Relaxed structures from a DFT study of Mo on Si's site at the Si core of the Frank partial of vacancy type in SiC (P63mc)

They can include metastable forms and reference structures, such as a clean host or a free molecule. Learned potentials proposed many of the starting structures, and made any amorphous part.

The defect in the dipole's cell (C360MoSi359, charge +2), relaxed in r2SCAN:
720
Lattice="15.9459 -19.0004 0.0069 16.0182 19.0004 0.1043 0 0 12.3107" pbc="T T T"
Si 21.259 -10.883 0.045
C 15.932 -9.075 0.034
Si 14.174 -8.372 0.028
Si 19.469 -8.435 0.049
C 21.249 -8.994 0.053
Si 24.795 -8.04 0.066
C 14.195 -6.491 0.052
C 19.479 -6.545 0.07
Si 15.98 -5.933 0.067
Si 21.232 -5.867 0.072
C 16.032 -4.059 0.101
C 21.25 -3.997 0.089
C 10.711 -3.709 0.07
Si 17.795 -3.438 0.103
Si 12.552 -3.341 0.102
C 17.878 -1.561 0.139
Si 21.341 -0.919 0.114
C 8.989 2.87 0.117
C 19.468 3.433 0.129
Si 21.217 4.024 0.107
Si 16.026 4.063 0.143
C 10.686 5.608 0.114
Si 7.111 5.75 0.066
C 16.005 5.934 0.118
C 21.261 5.871 0.095
Si 12.456 6.38 0.116
Si 17.764 6.58 0.109
C 7.123 7.655 0.066
C 12.465 8.256 0.096
C 17.764 8.47 0.09
Si 10.657 8.684 0.087
Si 15.988 9.083 0.09
C 10.66 10.566 0.068
C 12.694 -1.512 0.182
Si 10.988 -0.872 0.243
Si 16.135 -0.933 0.152
C 16.129 0.933 0.181
C 21.178 0.906 0.176
Si 14.392 1.554 0.2
Si 19.478 1.566 0.157
C 14.29 3.411 0.156
Si 10.736 3.755 0.151
C 11.049 0.916 0.289
Si 9.239 1.045 0.395
Si 6.33 0.249 1.224
C 7.999 -3.324 1.403
Si 4.455 -2.308 1.423
C 4.49 -0.354 1.355
Si 0.787 0.326 1.435
C 25.225 0.46 1.392
C 16.777 -16.753 1.478
C 18.611 -14.199 1.524
C 13.217 -14.048 1.511
Si 15.017 -13.493 1.521
Si 20.398 -13.515 1.549
C 15.032 -11.574 1.547
C 9.72 -11.115 1.525
Si 13.274 -10.834 1.543
C 7.942 -8.39 1.505
Si 11.51 -8.155 1.543
C 6.164 -5.675 1.48
Si 7.97 -5.233 1.463
C 2.629 -2.899 1.451
Si 24.253 -1.093 1.499
Si 27.14 0.536 1.535
C 6.345 2.289 1.477
Si 2.655 2.882 1.475
C 20.396 -11.586 1.575
Si 18.601 -10.996 1.564
C 18.595 -9.095 1.582
C 13.26 -8.938 1.56
C 23.921 -8.744 1.603
Si 16.826 -8.458 1.579
Si 22.115 -8.304 1.597
C 16.844 -6.567 1.603
C 22.117 -6.432 1.609
C 11.519 -6.269 1.56
Si 18.609 -5.937 1.611
Si 13.339 -5.837 1.592
Si 23.864 -5.71 1.602
C 18.651 -4.059 1.637
C 13.399 -3.984 1.636
C 23.845 -3.88 1.6
Si 15.184 -3.42 1.645
Si 20.399 -3.404 1.634
Si 9.815 -3.022 1.612
Si 25.504 -2.981 1.593
C 29.112 -2.933 1.577
C 30.896 -0.307 1.551
Si 22.059 1.57 1.615
C 27.339 2.505 1.587
Si 29.166 3.018 1.594
Si 8.033 3.315 1.63
C 22.039 3.392 1.642
Si 23.856 3.743 1.612
C 8.025 5.22 1.618
C 23.917 5.612 1.61
Si 25.736 5.979 1.616
Si 9.774 6.102 1.645
Si 20.408 6.521 1.638
C 9.793 7.984 1.628
Si 7.978 8.376 1.607
C 15.12 8.426 1.634
C 20.412 8.398 1.623
Si 23.99 8.719 1.615
Si 13.327 8.945 1.631
Si 18.651 9.084 1.625
C 13.317 10.844 1.611
C 18.639 10.981 1.609
Si 11.509 11.299 1.605
Si 22.2 11.414 1.605
Si 16.856 11.637 1.607
C 11.496 13.218 1.594
C 16.841 13.558 1.589
Si 13.221 14.091 1.588
Si 18.638 14.175 1.581
Si 14.975 16.756 1.564
C 15.281 -1.553 1.69
C 20.505 -1.535 1.671
Si 13.555 -0.916 1.719
Si 18.735 -0.933 1.68
C 13.573 0.926 1.75
C 18.711 0.935 1.728
Si 16.961 1.568 1.72
C 11.679 3.322 1.702
C 16.892 3.442 1.685
Si 13.411 3.995 1.691
Si 18.631 4.069 1.67
C 13.369 5.844 1.66
C 18.635 5.939 1.652
Si 15.122 6.542 1.654
C 9.938 -1.183 1.813
Si 11.836 1.511 1.803
C 8.766 -0.103 2.061
C 7.305 -0.571 2.575
Si 7.179 -2.524 2.896
Si 3.557 0.311 2.926
C 14.033 -16.697 3.018
Si 15.866 -16.098 3.023
Si 8.844 -7.855 3.043
C 8.833 -5.954 3.02
Si 5.311 -4.95 3.011
C 5.346 -3.001 2.971
C 1.719 -0.323 2.964
C 3.582 2.24 3.004
Si 5.394 2.916 3.027
C 15.905 -14.175 3.054
Si 17.703 -13.555 3.066
Si 12.351 -13.327 3.053
C 17.711 -11.636 3.096
C 12.365 -11.405 3.075
Si 15.934 -10.972 3.09
Si 21.259 -10.883 3.122
Si 10.626 -10.581 3.065
C 15.932 -9.075 3.11
C 21.25 -8.993 3.13
C 10.595 -8.686 3.074
Si 14.174 -8.372 3.103
Si 19.47 -8.433 3.127
Si 24.796 -8.04 3.143
C 14.196 -6.491 3.128
C 19.483 -6.54 3.147
C 24.798 -6.163 3.142
Si 15.981 -5.932 3.144
Si 10.661 -5.579 3.098
Si 26.525 -5.274 3.138
C 10.71 -3.709 3.148
Si 23.008 -3.319 3.137
C 26.498 -3.325 3.132
Si 28.178 -2.326 3.113
C 23.205 -1.381 3.137
C 28.085 -0.28 3.066
Si 29.972 0.352 3.087
Si 26.465 3.244 3.129
C 5.378 4.873 3.08
Si 7.111 5.75 3.143
Si 23.073 6.327 3.149
C 7.123 7.656 3.143
C 10.66 10.567 3.146
C 21.302 10.849 3.146
C 15.972 10.985 3.149
Si 14.173 11.555 3.146
Si 19.536 11.589 3.144
C 14.147 13.496 3.13
C 19.528 13.51 3.124
Si 15.93 14.19 3.125
C 15.906 16.119 3.105
Si 17.728 16.752 3.092
Si 21.238 -5.863 3.15
C 16.034 -4.059 3.178
C 21.265 -3.984 3.168
Si 17.797 -3.437 3.181
Si 12.551 -3.341 3.179
C 17.882 -1.56 3.215
Si 16.137 -0.935 3.228
Si 21.372 -0.923 3.209
Mo 23.918 0.944 3.226
Si 19.583 1.585 3.244
C 8.989 2.87 3.195
C 24.6 2.985 3.153
C 14.294 3.411 3.234
C 19.491 3.435 3.215
Si 10.736 3.755 3.228
Si 21.236 4.017 3.205
Si 16.031 4.063 3.222
C 26.563 5.196 3.151
C 10.686 5.609 3.192
C 16.007 5.934 3.196
C 21.269 5.865 3.18
Si 12.456 6.38 3.194
Si 17.766 6.579 3.188
C 23.072 8.202 3.153
C 12.465 8.257 3.174
C 17.765 8.469 3.168
Si 10.657 8.684 3.165
Si 21.319 8.959 3.158
Si 15.988 9.083 3.168
C 12.692 -1.513 3.259
Si 10.987 -0.872 3.32
C 16.136 0.931 3.258
C 21.432 0.935 3.288
Si 14.397 1.553 3.277
C 11.047 0.916 3.366
Si 9.238 1.045 3.473
Si 6.329 0.249 4.302
C 4.49 -0.354 4.433
Si 7.969 -5.233 4.54
C 7.998 -3.324 4.48
C 2.629 -2.899 4.529
Si 4.455 -2.307 4.5
Si 0.791 0.326 4.514
C 16.779 -16.752 4.555
C 18.612 -14.198 4.601
C 13.219 -14.049 4.587
Si 15.02 -13.492 4.595
Si 20.398 -13.515 4.626
C 15.032 -11.574 4.623
C 9.723 -11.109 4.602
Si 18.601 -10.995 4.641
Si 13.274 -10.833 4.616
C 13.26 -8.938 4.634
C 7.942 -8.388 4.583
Si 11.51 -8.154 4.619
C 11.519 -6.269 4.636
C 6.164 -5.674 4.557
C 30.902 -0.306 4.632
C 25.43 0.378 4.568
Si 27.282 0.494 4.611
C 6.345 2.289 4.555
Si 2.656 2.882 4.552
Si 14.98 16.756 4.644
C 20.397 -11.586 4.652
C 18.596 -9.094 4.659
C 23.922 -8.743 4.681
Si 16.826 -8.458 4.655
Si 22.115 -8.304 4.674
C 16.845 -6.566 4.68
C 22.118 -6.43 4.687
Si 18.61 -5.936 4.689
Si 13.339 -5.837 4.669
Si 23.866 -5.713 4.683
C 18.654 -4.058 4.713
C 13.399 -3.985 4.713
C 23.849 -3.877 4.683
Si 15.184 -3.42 4.721
Si 20.402 -3.401 4.714
Si 9.815 -3.022 4.69
Si 25.526 -3.012 4.677
C 29.117 -2.934 4.657
C 20.512 -1.529 4.744
Si 24.236 -1.142 4.728
C 27.351 2.495 4.663
Si 29.179 3.019 4.664
Si 8.032 3.315 4.707
Si 23.855 3.798 4.67
C 8.024 5.22 4.695
C 23.918 5.645 4.689
C 13.369 5.844 4.736
C 18.638 5.937 4.73
Si 25.74 5.989 4.687
Si 9.774 6.102 4.722
Si 15.122 6.542 4.731
Si 20.41 6.521 4.721
C 9.793 7.984 4.706
Si 7.978 8.377 4.684
C 15.12 8.426 4.711
C 20.413 8.398 4.701
Si 23.99 8.721 4.692
Si 13.327 8.945 4.709
Si 18.651 9.084 4.703
C 13.317 10.845 4.689
C 18.639 10.981 4.686
Si 11.509 11.299 4.683
Si 22.2 11.415 4.683
Si 16.856 11.637 4.685
C 11.495 13.219 4.673
C 16.841 13.559 4.667
Si 13.223 14.089 4.667
Si 18.638 14.175 4.659
C 15.281 -1.554 4.764
Si 13.555 -0.916 4.795
Si 18.743 -0.933 4.751
C 13.573 0.926 4.824
C 18.756 0.935 4.782
Si 16.985 1.569 4.782
C 11.679 3.322 4.779
C 16.899 3.441 4.761
C 22.056 3.399 4.772
Si 13.411 3.995 4.768
Si 18.639 4.066 4.759
C 9.937 -1.183 4.89
Si 11.837 1.511 4.879
Si 22.136 1.586 4.934
C 8.765 -0.104 5.138
C 7.305 -0.571 5.652
C 5.345 -3.001 6.049
Si 7.179 -2.524 5.974
C 1.72 -0.322 6.044
Si 3.558 0.311 6.005
Si 24.613 1.266 5.977
C 14.038 -16.695 6.096
Si 15.869 -16.096 6.1
C 15.906 -14.172 6.13
Si 17.705 -13.554 6.143
Si 12.374 -13.304 6.131
Si 10.63 -10.575 6.143
Si 8.845 -7.854 6.121
C 8.833 -5.953 6.097
Si 5.311 -4.95 6.089
C 3.582 2.241 6.082
Si 5.394 2.916 6.105
C 17.711 -11.636 6.172
C 12.375 -11.391 6.154
Si 15.935 -10.971 6.167
Si 21.259 -10.883 6.2
C 15.932 -9.075 6.187
C 21.25 -8.994 6.207
C 10.596 -8.682 6.152
Si 14.174 -8.371 6.179
Si 19.469 -8.435 6.204
Si 24.796 -8.041 6.221
C 14.195 -6.491 6.205
C 19.48 -6.544 6.225
C 24.799 -6.166 6.22
Si 15.981 -5.932 6.221
Si 21.233 -5.867 6.23
Si 10.661 -5.579 6.175
Si 26.524 -5.274 6.221
C 21.254 -3.996 6.246
C 10.71 -3.709 6.225
Si 22.991 -3.329 6.235
C 26.5 -3.328 6.217
Si 28.183 -2.331 6.198
C 23.155 -1.43 6.233
C 28.112 -0.281 6.167
Si 29.986 0.353 6.181
C 24.681 3.083 6.2
Si 26.548 3.32 6.21
C 5.378 4.873 6.158
C 26.59 5.238 6.226
Si 7.111 5.75 6.221
Si 23.068 6.337 6.231
C 7.123 7.656 6.22
C 23.071 8.209 6.232
C 17.764 8.469 6.245
Si 10.657 8.684 6.243
Si 21.317 8.962 6.237
Si 15.988 9.083 6.245
C 10.66 10.566 6.224
C 21.301 10.851 6.224
C 15.972 10.985 6.227
Si 14.173 11.555 6.224
Si 19.536 11.59 6.222
C 14.147 13.496 6.209
C 19.527 13.51 6.202
Si 15.93 14.19 6.203
C 15.907 16.119 6.186
Si 17.729 16.752 6.171
C 16.034 -4.059 6.254
Si 17.797 -3.436 6.256
Si 12.551 -3.341 6.256
C 17.882 -1.559 6.285
C 12.692 -1.513 6.335
Si 16.139 -0.935 6.301
Si 21.367 -0.913 6.301
C 16.144 0.932 6.321
Si 14.401 1.553 6.346
C 8.988 2.87 6.272
C 14.294 3.411 6.309
C 19.486 3.43 6.304
Si 10.736 3.755 6.305
Si 21.23 4.021 6.311
Si 16.031 4.062 6.298
C 10.686 5.609 6.269
C 16.007 5.933 6.272
C 21.266 5.87 6.267
Si 12.456 6.38 6.271
Si 17.765 6.579 6.266
C 12.465 8.257 6.251
Si 10.987 -0.872 6.397
C 11.046 0.916 6.441
C 21.32 0.923 6.426
Si 19.558 1.566 6.355
Si 9.238 1.045 6.549
Si 6.329 0.25 7.38
C 4.49 -0.354 7.511
C 16.779 -16.751 7.634
C 6.164 -5.673 7.635
Si 7.97 -5.233 7.618
C 7.999 -3.324 7.558
C 2.629 -2.898 7.607
Si 4.455 -2.307 7.578
Si 0.792 0.326 7.596
C 25.271 0.451 7.573
C 6.345 2.289 7.633
Si 2.657 2.883 7.63
C 18.612 -14.198 7.679
C 13.227 -14.04 7.665
Si 15.025 -13.488 7.674
Si 20.398 -13.515 7.704
C 15.036 -11.571 7.701
C 20.397 -11.586 7.73
C 9.725 -11.1 7.68
Si 18.601 -10.996 7.718
Si 13.279 -10.826 7.696
C 18.595 -9.095 7.737
C 13.262 -8.933 7.712
Si 16.825 -8.459 7.733
C 7.942 -8.386 7.661
Si 11.511 -8.152 7.697
C 11.519 -6.267 7.714
Si 13.339 -5.837 7.746
C 29.116 -2.936 7.74
Si 24.233 -1.109 7.741
C 30.907 -0.306 7.718
Si 27.213 0.525 7.674
C 27.364 2.516 7.739
Si 29.187 3.026 7.746
C 16.841 13.559 7.745
Si 13.222 14.089 7.747
Si 18.638 14.175 7.737
Si 14.979 16.755 7.725
C 23.922 -8.745 7.759
Si 22.115 -8.306 7.752
C 16.842 -6.568 7.758
C 22.116 -6.436 7.765
Si 18.607 -5.938 7.767
Si 23.865 -5.716 7.764
C 18.646 -4.062 7.79
C 13.399 -3.984 7.79
C 23.848 -3.894 7.764
Si 15.184 -3.42 7.798
Si 20.394 -3.404 7.793
Si 9.815 -3.022 7.768
Si 25.501 -2.98 7.763
C 15.28 -1.554 7.838
C 20.491 -1.54 7.822
Si 18.731 -0.935 7.832
Si 8.033 3.315 7.785
C 16.889 3.442 7.84
C 22.083 3.369 7.84
Si 23.871 3.806 7.759
Si 13.409 3.995 7.843
Si 18.63 4.066 7.837
C 8.025 5.22 7.773
C 23.926 5.648 7.757
C 13.368 5.844 7.813
C 18.633 5.939 7.808
Si 25.748 6.003 7.77
Si 9.774 6.101 7.8
Si 15.121 6.542 7.807
Si 20.405 6.524 7.801
C 9.794 7.983 7.784
Si 7.978 8.376 7.762
C 15.119 8.427 7.788
C 20.411 8.401 7.78
Si 23.99 8.725 7.771
Si 13.326 8.945 7.786
Si 18.65 9.085 7.781
C 13.317 10.845 7.767
C 18.638 10.982 7.764
Si 11.509 11.299 7.762
Si 22.2 11.416 7.761
Si 16.855 11.637 7.763
C 11.496 13.218 7.752
Si 13.555 -0.916 7.87
C 13.572 0.926 7.894
C 18.702 0.93 7.87
Si 16.96 1.568 7.864
C 11.677 3.322 7.855
C 9.938 -1.183 7.968
Si 11.836 1.511 7.953
Si 22.178 1.528 8.028
C 8.766 -0.103 8.216
C 7.306 -0.571 8.73
Si 24.469 1.286 9.046
C 5.346 -3.001 9.126
Si 7.179 -2.524 9.052
C 1.72 -0.322 9.124
Si 3.558 0.311 9.084
C 14.036 -16.693 9.176
Si 15.868 -16.096 9.18
C 15.907 -14.172 9.209
Si 17.705 -13.554 9.222
Si 12.376 -13.299 9.209
C 12.378 -11.386 9.231
Si 15.936 -10.971 9.246
Si 10.633 -10.572 9.222
C 10.597 -8.68 9.231
Si 8.845 -7.854 9.2
C 8.833 -5.952 9.176
Si 5.312 -4.95 9.167
C 28.062 -0.273 9.231
C 3.582 2.241 9.161
Si 5.394 2.916 9.183
C 5.378 4.873 9.236
Si 17.728 16.752 9.25
C 17.712 -11.636 9.251
Si 21.259 -10.884 9.278
C 15.932 -9.075 9.265
C 21.249 -8.995 9.286
Si 14.174 -8.37 9.259
Si 19.469 -8.435 9.282
Si 24.796 -8.042 9.3
C 14.194 -6.49 9.283
C 19.478 -6.546 9.302
C 24.8 -6.17 9.3
Si 15.979 -5.933 9.3
Si 21.232 -5.868 9.306
Si 10.661 -5.578 9.253
Si 26.521 -5.269 9.299
C 16.029 -4.06 9.332
C 21.251 -3.999 9.322
C 10.711 -3.709 9.303
Si 17.791 -3.439 9.334
Si 12.552 -3.341 9.334
Si 22.988 -3.318 9.301
C 26.495 -3.338 9.295
Si 28.163 -2.333 9.273
C 23.149 -1.419 9.283
Si 29.964 0.357 9.252
C 8.989 2.87 9.35
C 24.692 3.101 9.274
Si 26.541 3.326 9.289
C 26.595 5.246 9.303
C 10.686 5.608 9.347
Si 7.112 5.75 9.299
C 16.003 5.935 9.35
C 21.266 5.861 9.337
Si 23.068 6.333 9.307
Si 12.456 6.379 9.349
Si 17.761 6.581 9.342
C 7.123 7.655 9.298
C 23.071 8.206 9.308
C 12.465 8.256 9.329
C 17.763 8.471 9.323
Si 10.658 8.683 9.32
Si 21.317 8.964 9.314
Si 15.987 9.084 9.323
C 10.661 10.565 9.302
C 21.302 10.852 9.302
C 15.971 10.986 9.305
Si 14.173 11.555 9.303
Si 19.536 11.59 9.299
C 14.147 13.496 9.287
C 19.528 13.51 9.28
Si 15.929 14.19 9.282
C 15.906 16.119 9.265
C 17.87 -1.565 9.363
C 12.695 -1.512 9.413
Si 16.131 -0.934 9.379
Si 21.351 -0.913 9.369
C 16.118 0.931 9.399
Si 14.387 1.554 9.424
Si 19.523 1.559 9.424
C 14.287 3.411 9.387
C 19.481 3.428 9.375
Si 10.736 3.755 9.383
Si 21.236 4.004 9.37
Si 16.022 4.064 9.374
Si 10.989 -0.872 9.475
C 11.05 0.916 9.519
C 21.253 0.916 9.49
Si 9.24 1.045 9.627
Si 6.33 0.25 10.458
C 8 -3.324 10.636
C 4.491 -0.354 10.589
C 25.241 0.469 10.627
C 16.776 -16.752 10.713
C 13.225 -14.041 10.743
C 7.941 -8.389 10.739
C 6.164 -5.674 10.713
Si 7.97 -5.233 10.696
C 2.629 -2.899 10.685
Si 4.456 -2.307 10.656
Si 0.784 0.326 10.672
Si 27.175 0.531 10.749
C 6.345 2.289 10.711
Si 2.655 2.882 10.709
C 18.611 -14.199 10.757
Si 15.023 -13.489 10.753
Si 20.398 -13.515 10.782
C 15.036 -11.571 10.779
C 20.396 -11.587 10.808
C 9.725 -11.102 10.757
Si 18.601 -10.996 10.797
Si 13.279 -10.826 10.775
C 18.594 -9.096 10.815
C 13.262 -8.933 10.791
C 23.921 -8.746 10.837
Si 16.825 -8.459 10.811
Si 22.115 -8.306 10.83
Si 11.511 -8.153 10.777
C 16.841 -6.568 10.836
C 22.116 -6.435 10.843
C 11.519 -6.268 10.793
Si 18.606 -5.939 10.844
Si 13.339 -5.837 10.825
Si 23.863 -5.712 10.837
C 23.843 -3.89 10.837
Si 9.816 -3.021 10.845
Si 25.496 -2.973 10.833
C 29.109 -2.931 10.815
Si 24.225 -1.097 10.789
C 30.888 -0.306 10.792
C 27.356 2.517 10.816
Si 29.179 3.024 10.824
Si 23.868 3.801 10.832
C 23.924 5.645 10.835
Si 25.747 6 10.847
Si 7.978 8.376 10.84
Si 23.99 8.72 10.849
C 13.317 10.844 10.844
C 18.638 10.982 10.842
Si 11.509 11.299 10.839
Si 22.2 11.415 10.839
Si 16.856 11.637 10.84
C 11.496 13.215 10.829
C 16.841 13.558 10.823
Si 13.218 14.091 10.823
Si 18.638 14.175 10.815
Si 14.972 16.756 10.801
C 18.642 -4.064 10.868
C 13.399 -3.984 10.869
Si 15.184 -3.42 10.877
Si 20.39 -3.409 10.865
C 15.281 -1.553 10.921
C 20.477 -1.55 10.894
Si 18.72 -0.936 10.905
C 18.659 0.928 10.937
Si 16.936 1.568 10.937
Si 8.033 3.315 10.863
C 11.677 3.322 10.934
C 16.881 3.443 10.914
C 22.077 3.368 10.906
Si 13.409 3.994 10.923
Si 18.622 4.07 10.902
C 8.025 5.219 10.851
C 13.368 5.843 10.892
C 18.631 5.942 10.882
Si 9.774 6.101 10.878
Si 15.121 6.542 10.886
Si 20.404 6.525 10.868
C 9.794 7.983 10.861
C 15.12 8.426 10.866
C 20.411 8.402 10.854
Si 13.327 8.945 10.864
Si 18.65 9.085 10.858
C 9.939 -1.182 11.046
Si 13.556 -0.915 10.951
C 13.573 0.927 10.98
Si 11.836 1.511 11.035
Si 22.146 1.522 11.048
C 8.767 -0.103 11.293
C 7.306 -0.571 11.808
Si 7.179 -2.524 12.129
Si 24.468 1.266 12.147
Si 5.312 -4.95 12.244
C 5.346 -3.001 12.204
C 1.718 -0.323 12.198
Si 3.557 0.311 12.16
C 3.582 2.24 12.238
C 14.027 -16.694 12.255
Si 15.862 -16.098 12.258
C 15.904 -14.174 12.288
Si 17.703 -13.555 12.3
Si 12.37 -13.305 12.287
C 17.711 -11.636 12.329
C 12.375 -11.391 12.308
Si 15.934 -10.972 12.325
Si 10.629 -10.578 12.301
C 10.596 -8.684 12.309
Si 8.845 -7.855 12.277
C 8.833 -5.953 12.253
Si 10.661 -5.579 12.331
Si 28.157 -2.325 12.349
C 23.136 -1.417 12.346
C 28.036 -0.271 12.313
Si 29.948 0.356 12.329
Si 5.394 2.916 12.26
C 5.378 4.873 12.313
C 15.905 16.118 12.339
Si 17.728 16.751 12.326
C 24.798 -6.166 12.376
Si 26.521 -5.269 12.372
Si 22.984 -3.315 12.367
C 26.492 -3.337 12.368
C 24.681 3.087 12.352
Si 26.528 3.316 12.366
C 26.59 5.237 12.381
Si 23.069 6.321 12.387
C 23.073 8.199 12.388
Si 21.318 8.958 12.391
C 21.302 10.849 12.379
C 15.972 10.985 12.383
Si 14.173 11.555 12.379
Si 19.536 11.589 12.377
C 14.147 13.496 12.363
C 19.528 13.509 12.357
Si 15.929 14.19 12.358
